Simulation summary

r²SCAN+rVV10 predicts that Sn2Ge2SSe3 (space group Pm) (+2% biaxial strain in the (001) plane) has a distance from tin to the furthest atom in its first coordination sphere of 2.756 Å and a strain perpendicular to the (001) plane of -1.212 %.